Simulation summary

CaPtSi [Pnma], (010) surface, 6.5 Å film by HSE06 -> vacuum work function 3.37 eV
PtFeTi2Sb2 [I-42d], (110) surface plane, 8.5 Å film by vdW-DF3-opt2 (remark: doubtful: it includes the strain energy of another functional's geometry) -> surface energy σ 1.77 J/m^2
Nb2Rh3Zn [P4/mmm] by r2SCAN -> enthalpy of formation -0.48 eV per atom
IrF3 [R-3c], (11-20) surface plane, 12.4 Å film by rMS-RPBEl (remark: doubtful: it includes the strain energy of another functional's geometry) -> surface energy σ 1.02 J/m^2
ordered Sc0.8Al0.2N [I4/m], neutral missing scandium atom (v_Sc), 30-atom cell by r2SCAN -> average outward breathing displacement of the defect's nearest neighbours 0.129 Å, largest displacement of a host atom 0.208 Å
SnPb3Se2Te2 [R3m], neutral tin-on-selenium antisite (Sn_Se) (next to 6 Pb), 32-atom cell by r2SCAN -> average outward breathing displacement of the defect's nearest neighbours -0.007 Å, largest displacement of a host atom 0.109 Å
Ga2Te5 [I4/m], gallium-site hafnium (Hf_Ga), 1 in 8 by LDA (remark: doubtful: it includes the strain energy of another functional's geometry) -> substitution energy 0.29 eV
AuNi2Sc [P4/mmm], neutral scandium-on-nickel antisite (Sc_Ni), 32-atom cell by r2SCAN -> average outward breathing displacement of the defect's nearest neighbours 0.070 Å, largest displacement of a host atom 0.166 Å
NbWMo2Te8 [P-6m2], I substituting for Te (site 4 of 4), 1 in 32 by optB88-vdW (remark: doubtful: the cells may differ in a second way, such as a distortion that only some of them made, so their differences needn't come from the stated change) -> DOS within ~0.4 eV of EF 0.359 states/eV per atom
Ga3Pt2Mg4 [C2/m], (110) surface plane, 8.1 Å film by r2SCAN -> DOS within ~0.2 eV of EF 0.449 states/eV per atom
Hf3ZrC2S2 [P3m1] by PBEsol -> DOS within ~0.4 eV of EF 0.199 states/eV per atom
Zr3Fe2Rh [P4/mmm], neutral Rh vacancy, 24-atom cell, from the pure elements by PET-OMat-S (machine-learned potential) -> E_form 2.30 eV
Zn5Ir4, thin (110)-oriented layer, about 11 Å thick ({100} on the underlying cubic axes), with Cd for the outermost Zn by MS0 -> DOS within ~0.2 eV of EF 0.929 states/eV per atom
CuAsSe2 [Pnma], Mn substituting for Cu, 25% Mn by r2SCAN+D3(BJ) -> cell length a 6.156 Å, length of lattice vector b 3.979 Å, cell length c 14.69 Å, ⟨d⟩ from the doped site to its 4 NNs 2.503 Å, lattice volume change on a per-atom basis 3.872 %
AlGa4As2Sb3 [Cm], neutral gallium-on-antimony antisite (Ga_Sb) (site 2 of 3), 30-atom cell, from the pure elements by r2SCAN -> E_form 1.54 eV
SnWS4, tin-site chromium (Cr_Sn) in a sheet, 1 in 6 by PBEsol -> spin polarization ratio near the Fermi energy -2.36 %, net spin magnetisation per cell 1.11 μB, largest atomic spin magnetic moment 1.281 μB